formula & space group & functional & result \\
\hline
ScYO$_{2}$Te & P2$_{1}$/m, No. 11 & r2SCAN meta-GGA & V$_{zz}$ at the Y nucleus 4.78 ×10²¹ V/m²; η$_{Q}$(Y) 0.72; V$_{zz}$ at the Sc nucleus 3.99 ×10²¹ V/m²; η$_{Q}$(Sc) 0.75; magnitude of the Sc quadrupole coupling constant 21.2 MHz; highest pure quadrupole resonance frequency of scandium 4.28 MHz \\
GaVTaC & P6$_{3}$mc, No. 186 & r2SCAN meta-GGA & V$_{zz}$ at the C nucleus 0.20 ×10²¹ V/m²; η$_{Q}$(C) 0.00 \\
ZrSc$_{3}$ & P6$_{3}$/mmc, No. 194 & r2SCAN meta-GGA & V$_{zz}$ at the Sc nucleus 1.04 ×10²¹ V/m²; η$_{Q}$(Sc) 0.33; magnitude of the Sc quadrupole coupling constant 5.52 MHz; highest pure quadrupole resonance frequency of scandium 1.17 MHz; V$_{zz}$ at the Zr nucleus 2.05 ×10²¹ V/m²; η$_{Q}$(Zr) 0.00 \\
C$_{16}$H$_{14}$N$_{2}$O$_{4}$Pb & C2/c, No. 15 & r2SCAN+rVV10 & V$_{zz}$ at the N nucleus -7.62 ×10²¹ V/m²; η$_{Q}$(N) 0.16; magnitude of the N quadrupole coupling constant 3.77 MHz; highest pure quadrupole resonance frequency of nitrogen 2.97 MHz; V$_{zz}$ at the Pb nucleus 17.5 ×10²¹ V/m²; η$_{Q}$(Pb) 0.92 \\
Pu$_{3}$NiCs$_{2}$O$_{12}$ & P-1, No. 2 & r2SCAN+U & V$_{zz}$ at the Cs nucleus 0.91 ×10²¹ V/m²; η$_{Q}$(Cs) 0.96; magnitude of the Cs quadrupole coupling constant 0.075 MHz; highest pure quadrupole resonance frequency of cesium 0.015 MHz; V$_{zz}$ at the Ni nucleus -0.76 ×10²¹ V/m²; η$_{Q}$(Ni) 0.59 \\
K$_{2}$FeSO$_{4}$F$_{3}$ & Pbcn, No. 60 & r2SCAN+U & V$_{zz}$ at the K nucleus -1.55 ×10²¹ V/m²; η$_{Q}$(K) 0.90; magnitude of the K quadrupole coupling constant 2.27 MHz; highest pure quadrupole resonance frequency of potassium 1.28 MHz; V$_{zz}$ at the Fe nucleus -5.91 ×10²¹ V/m²; η$_{Q}$(Fe) 0.74 \\
LiVS$_{2}$ (lithium vanadium disulfide) & P-3m1, No. 164 & r2SCAN meta-GGA & V$_{zz}$ at the Li nucleus -0.03 ×10²¹ V/m²; V$_{zz}$ at the V nucleus -5.55 ×10²¹ V/m²; η$_{Q}$(V) 0.70; magnitude of the V quadrupole coupling constant 6.98 MHz; highest pure quadrupole resonance frequency of vanadium 1.42 MHz; V$_{zz}$ at the S nucleus -1.67 ×10²¹ V/m² \\
CaSe$_{2}$O$_{5}$ (calcium diselenite) & Pbca, No. 61 & r2SCAN meta-GGA & V$_{zz}$ at the Ca nucleus -1.28 ×10²¹ V/m²; η$_{Q}$(Ca) 0.99; magnitude of the Ca quadrupole coupling constant 1.27 MHz; highest pure quadrupole resonance frequency of calcium 0.243 MHz \\
CsCeAgS₃ & Cmcm & r2SCAN+rVV10 & V$_{zz}$ at the Cs nucleus 6.77 ×10²¹ V/m²; η$_{Q}$(Cs) 0.14; magnitude of the Cs quadrupole coupling constant 0.562 MHz; highest pure quadrupole resonance frequency of cesium 0.120 MHz; V$_{zz}$ at the Ag nucleus -3.62 ×10²¹ V/m²; η$_{Q}$(Ag) 0.56 \\
MgSrBaAsP & Cmc2$_{1}$, No. 36 & r2SCAN+rVV10 & V$_{zz}$ at the As nucleus -5.10 ×10²¹ V/m²; η$_{Q}$(As) 0.23; magnitude of the As quadrupole coupling constant 38.3 MHz; highest pure quadrupole resonance frequency of arsenic 19.3 MHz; V$_{zz}$ at the P nucleus 3.58 ×10²¹ V/m²; η$_{Q}$(P) 0.57 \\
RbK2CuF8 & P2/m & r2SCAN meta-GGA & V$_{zz}$ at the Rb nucleus 5.37 ×10²¹ V/m²; η$_{Q}$(Rb) 0.67; magnitude of the Rb quadrupole coupling constant 17.3 MHz; highest pure quadrupole resonance frequency of rubidium 9.29 MHz; V$_{zz}$ at the K nucleus 1.35 ×10²¹ V/m²; η$_{Q}$(K) 0.14 \\
Au$_{6}$PdMg & P-6m2, No. 187 & r2SCAN meta-GGA & V$_{zz}$ at the Mg nucleus -0.26 ×10²¹ V/m²; η$_{Q}$(Mg) 0.00; magnitude of the Mg quadrupole coupling constant 1.26 MHz; highest pure quadrupole resonance frequency of magnesium 0.379 MHz; V$_{zz}$ at the Pd nucleus 0.65 ×10²¹ V/m²; η$_{Q}$(Pd) 0.00 \\